* a Si dangling bond (backed by two C and one N) near the interface of nitrided SiO2 on 4H-SiC(11-20), 0.6 Å into the 4H-SiC from interface 2, total charge +1, reaction: Si-H + H on an anion → bare Si + H2: HISS + transition-state theory with a kT/h prefactor (remark: one path at one site in one model; the same calculation in HSE06 missed its lab check) log10(k_rev/s⁻¹) with zero-point energy correction at 125 °C 7.4, log10(k_rev/s⁻¹) with zero-point energy correction at 400 °C 9.9
* C dangling bond (backed by three C) near the interface of SiO2 on diamond(111), 0.8 Å into the diamond from interface 2, total charge 0, reaction: C• + H2 → C-H + H: r2SCAN + transition-state theory with a kT/h prefactor (remark: one path at one site in one model; not checked against measurements) log10(k_rev/s⁻¹) with zero-point energy correction at 125 °C 10.6, log10(k_rev/s⁻¹) with zero-point energy correction at 400 °C 11.8
* N dangling bond (backed by two Si) near the interface of Si3N4 on Si(001), 3.0 Å into the amorphous Si3N4 from interface 1, total charge 0, reaction: N• + H2 → N-H + H: r2SCAN+rVV10 + transition-state theory with a kT/h prefactor (remark: one path at one site in one model; the released atom ends up bonded, not free; an end point may not be fully relaxed; not checked against measurements) log10(k_rev/s⁻¹) with zero-point energy correction at 125 °C 2.0, log10(k_rev/s⁻¹) with zero-point energy correction at 400 °C 6.7
* an N dangling bond (backed by two Ga and one Al) near the interface of SiO2 on the polar faces of Al0.25Ga0.75N, 0.8 Å into the Al0.25Ga0.75N from interface 2, the N face, (000-1), of Al0.25Ga0.75N against SiO2, total charge 0, reaction: N• + H2 → N-H + H: r2SCAN + transition-state theory with a kT/h prefactor (remark: one path at one site in one model; not checked against measurements) log10(k_rev/s⁻¹) with zero-point energy correction at 125 °C 4.7, log10(k_rev/s⁻¹) with zero-point energy correction at 400 °C 8.3
* near-interface Si dangling bond with three Si back-bonds at Si2N2O/Si(001), 1.0 Å into the Si from interface 2, total charge +1, reaction: Si-H → bare Si + H in a nearby bond: HISS + transition-state theory with a kT/h prefactor (remark: one path at one site in one model; the products have a lower arrangement; the same calculation in HSE06 missed its lab check) log10(k_rev/s⁻¹) with zero-point energy correction at 125 °C 6.5, log10(k_rev/s⁻¹) with zero-point energy correction at 400 °C 9.4
* oxygen vacancy (V_O) close to the interface between amorphous Al2O3 and amorphous In3GaZn2O8, 0.4 Å into the amorphous Al2O3 from interface 2, total charge +1, reaction: H in the O vacancy → the vacancy + H on a nearby anion: HISS + transition-state theory with a kT/h prefactor (remark: one path at one site in one model; the products have a lower arrangement; not checked against measurements) log10(k_rev/s⁻¹) with zero-point energy correction at 125 °C 8.5, log10(k_rev/s⁻¹) with zero-point energy correction at 400 °C 10.5
* N vacancy near the interface of Si3N4 on the polar faces of Al0.25Ga0.75N, 3.9 Å into the Al0.25Ga0.75N from interface 1, the metal face, (0001), of Al0.25Ga0.75N against Si3N4, total charge +2, reaction: H in the N vacancy → the vacancy + H on a nearby anion: HSE06 + transition-state theory with a kT/h prefactor (remark: one path at one site in one model; the products have a lower arrangement; not checked against measurements) log10(k_rev/s⁻¹) with zero-point energy correction at 125 °C 4.0, log10(k_rev/s⁻¹) with zero-point energy correction at 400 °C 7.9
* near-interface Si dangling bond with three Si back-bonds at HfSiO4/Si(001), 0.6 Å into the Si from interface 1, the upper (001) face of Si against HfSiO4, total charge 0, reaction: Si• + H2O → Si-OH + H: HSE06 + transition-state theory with a kT/h prefactor (remark: one path at one site in one model; the released atom ends up bonded, not free; an end point may not be fully relaxed; more than one step, with one saddle converged; the path dips below its end; the products have a lower arrangement; not checked against measurements) log10(k_rev/s⁻¹) with zero-point energy correction at 125 °C 6.5, log10(k_rev/s⁻¹) with zero-point energy correction at 400 °C 9.3
* germanium dangling bond with two Ge neighbors and one O neighbor, near the interface between Ge(001) and GeO2, 0.9 Å into the Ge from interface 1, total charge 0, reaction: Ge-H + H2O → Ge-OH + H2: r2SCAN+rVV10 + transition-state theory with a kT/h prefactor (remark: one path at one site in one model; an end point may not be fully relaxed; more than one step, with one saddle converged; the products have a lower arrangement; not checked against measurements) log10(k_rev/s⁻¹) with zero-point energy correction at 125 °C 7.5, log10(k_rev/s⁻¹) with zero-point energy correction at 400 °C 9.9
* regular Si-Si bond near the SiO2/Si0.75Ge0.25(001) interface with Si0.75Ge0.25 strained to Si, 1.6 Å into the Si0.75Ge0.25 from interface 1, total charge 0, reaction: Si-Si + HF → Si-F + H-Si: r2SCAN+rVV10 + transition-state theory with a kT/h prefactor (remark: one path at one site in one model; the products have a lower arrangement; not checked against measurements) log10(k_rev/s⁻¹) with zero-point energy correction at 125 °C -6.4, log10(k_rev/s⁻¹) with zero-point energy correction at 400 °C 1.7
* oxygen vacancy near the a-SiO2/a-InGaZnO4 interface (model 2), 1.3 Å into the amorphous InGaZnO4 from interface 2, total charge 0, reaction: the O vacancy + H2 → 2 H on its cations: r2SCAN+rVV10 + transition-state theory with a kT/h prefactor (remark: one path at one site in one model; an end point may not be fully relaxed; more than one step, with one saddle converged; not checked against measurements) log10(k_rev/s⁻¹) with zero-point energy correction at 125 °C -3.7, log10(k_rev/s⁻¹) with zero-point energy correction at 400 °C 3.3
* silicon dangling bond with two Si neighbors and one O neighbor, near the interface between Si(001) and HfO2, 0.4 Å into the Si from interface 1, the upper (001) face of Si against HfO2, total charge 0, reaction: Si• + HF → Si-F + H: HISS + transition-state theory with a kT/h prefactor (remark: one path at one site in one model; the released atom ends up bonded, not free; an end point may not be fully relaxed; more than one step, with one saddle converged; not checked against measurements) log10(k_rev/s⁻¹) with zero-point energy correction at 125 °C -4.0, log10(k_rev/s⁻¹) with zero-point energy correction at 400 °C 3.2
* oxygen vacancy (V_O) close to the interface between amorphous Al2O3 and amorphous InGaZn4O7, 0.2 Å into the amorphous InGaZn4O7 from interface 2, total charge +1, reaction: H in the O vacancy → the vacancy + H on a nearby anion: r2SCAN + transition-state theory with a kT/h prefactor (remark: one path at one site in one model; may include a change elsewhere in the stack; the end differs between HSE06 and r2SCAN; not checked against measurements) log10(k_rev/s⁻¹) with zero-point energy correction at 125 °C -2.2, log10(k_rev/s⁻¹) with zero-point energy correction at 400 °C 4.2
* threefold-coordinated Si atom bonded to two N and one O, close to the Si4O5N2/Si(001) interface, 1.9 Å into the amorphous Si4O5N2 from interface 1, total charge +1, reaction: Si-H + H on an anion → bare Si + H2: HISS + transition-state theory with a kT/h prefactor (remark: one path at one site in one model; the bonds that change differ from those named; not checked against measurements) log10(k_rev/s⁻¹) with zero-point energy correction at 125 °C -2.8, log10(k_rev/s⁻¹) with zero-point energy correction at 400 °C 3.9
* a regular O atom near the interface of amorphous HfO2 on amorphous InGaZn4O7, 2.0 Å into the amorphous InGaZn4O7 from interface 2, total charge +1, reaction: O-H → H on another O, sought towards the channel's middle: HSE06 + transition-state theory with a kT/h prefactor (remark: one path at one site in one model; not checked against measurements) log10(k_rev/s⁻¹) with zero-point energy correction at 125 °C -0.3, log10(k_rev/s⁻¹) with zero-point energy correction at 400 °C 5.3
* three-Ga-backed N dangling-bond trap near SiO2 on polar-face GaN, 1.0 Å into the GaN from interface 2, the N face, (000-1), of GaN against SiO2, total charge 0, reaction: N• + H2 → N-H + H: LC-ωPBE + transition-state theory with a kT/h prefactor (remark: one path at one site in one model; the products have a lower arrangement; not checked against measurements) log10(k_rev/s⁻¹) with zero-point energy correction at 125 °C -1.8, log10(k_rev/s⁻¹) with zero-point energy correction at 400 °C 4.4
* silicon dangling bond back-bonded to one oxygen and two germanium atoms near the interface of HfO2/SiO2 on Si0.75Ge0.25(001) biaxially strained to match silicon, 0.4 Å into the Si0.75Ge0.25 from interface 4, the lower (001) face of Si0.75Ge0.25 against SiO2, total charge -1, reaction: Si-H + H in a bond of the channel → bare Si + H2: HISS + transition-state theory with a kT/h prefactor (remark: one path at one site in one model; the bonds that change differ from those named; the products have a lower arrangement; the same calculation in HSE06 missed its lab check) log10(k_rev/s⁻¹) with zero-point energy correction at 125 °C 3.7, log10(k_rev/s⁻¹) with zero-point energy correction at 400 °C 7.7
* Ga dangling bond (back-bonds to two As and one O) near Al2O3 on In0.5Ga0.5As(001) with a cation-terminated surface, 0.5 Å into the In0.5Ga0.5As from interface 2, the lower cation-terminated (001) face of In0.5Ga0.5As against Al2O3, total charge 0, reaction: Ga-H + HF → Ga-F + H2: HSE06 + transition-state theory with a kT/h prefactor (remark: one path at one site in one model; not checked against measurements) log10(k_rev/s⁻¹) with zero-point energy correction at 125 °C 2.3, log10(k_rev/s⁻¹) with zero-point energy correction at 400 °C 6.9
* regular In–O linkage near the interface of an amorphous Al2O3 film on a bixbyite In2O3(001) surface, 0.3 Å into the amorphous Al2O3 from interface 1, total charge 0, reaction: In-O + H2 → In-H + H-O: HISS + transition-state theory with a kT/h prefactor (remark: one path at one site in one model; the bonds that change differ from those named; the products have a lower arrangement; not checked against measurements) log10(k_rev/s⁻¹) with zero-point energy correction at 125 °C 4.3, log10(k_rev/s⁻¹) with zero-point energy correction at 400 °C 8.0
* oxygen vacancy (V_O) close to the interface between amorphous HfO2 and amorphous In3GaZn2O8, 6.4 Å into the amorphous In3GaZn2O8 from interface 1, total charge +2, reaction: H in the O vacancy + H on a nearby anion → the vacancy + H2: r2SCAN + transition-state theory with a kT/h prefactor (remark: one path at one site in one model; an end point may not be fully relaxed; not checked against measurements) log10(k_rev/s⁻¹) with zero-point energy correction at 125 °C 4.3, log10(k_rev/s⁻¹) with zero-point energy correction at 400 °C 8.1
* SiO2 on Si(110), Si dangling bond (backed by three Si, a centre of the Pb family) near the interface, 0.9 Å into the Si from interface 1, total charge 0, reaction: Si• + NH3 → Si-NH2 + H: LC-ωPBE + transition-state theory with a kT/h prefactor (remark: one path at one site in one model; the released atom ends up bonded, not free; an end point may not be fully relaxed; more than one step, with one saddle converged; not checked against measurements) log10(k_rev/s⁻¹) with zero-point energy correction at 125 °C 4.2, log10(k_rev/s⁻¹) with zero-point energy correction at 400 °C 8.0
* Ga dangling bond with two As and one O back-bond near the Al2O3/Ga-terminated GaAs(001) interface, 0.5 Å into the GaAs from interface 2, the lower cation-terminated (001) face of GaAs against Al2O3, total charge 0, reaction: Ga• + NH3 → Ga-NH2 + H: r2SCAN+rVV10 + transition-state theory with a kT/h prefactor (remark: one path at one site in one model; the released atom ends up bonded, not free; not checked against measurements) log10(k_rev/s⁻¹) with zero-point energy correction at 125 °C 8.5, log10(k_rev/s⁻¹) with zero-point energy correction at 400 °C 10.5
* regular zinc-oxygen bond near the interface of amorphous HfO2 on amorphous InGaZnO4, 0.4 Å into the amorphous HfO2 from interface 1, total charge 0, reaction: Zn-O + H2 → Zn-H + H-O: r2SCAN + transition-state theory with a kT/h prefactor (remark: one path at one site in one model; the products have a lower arrangement; not checked against measurements) log10(k_rev/s⁻¹) with zero-point energy correction at 125 °C 10.0, log10(k_rev/s⁻¹) with zero-point energy correction at 400 °C 11.4
* a Si dangling bond (backed by three C) near the interface of Al2O3 on 4H-SiC(0001), 0.9 Å into the 4H-SiC from interface 1, the Si face, (0001), of 4H-SiC against Al2O3, total charge +1, reaction: among the atoms of Si-H + H in a bond of the channel, a step that breaks C-H, Si-H and Al-O and forms O-H: HISS + transition-state theory with a kT/h prefactor (remark: one path at one site in one model; a more direct path may be much lower; an end point may not be fully relaxed; more than one step, with one saddle converged; the path dips below its end; not checked against measurements) log10(k_rev/s⁻¹) with zero-point energy correction at 125 °C -7.7, log10(k_rev/s⁻¹) with zero-point energy correction at 400 °C 1.0
* O vacancy near the interface of monoclinic HfO2(001) on amorphous SiO2, 6.0 Å into the amorphous SiO2 from interface 1, total charge 0, reaction: Si-Si + H2 → Si-H + H-Si: RPBE + transition-state theory with a kT/h prefactor (remark: one path at one site in one model; an end point may not be fully relaxed; not checked against measurements) log10(k_rev/s⁻¹) with zero-point energy correction at 125 °C -16.0, log10(k_rev/s⁻¹) with zero-point energy correction at 400 °C -4.0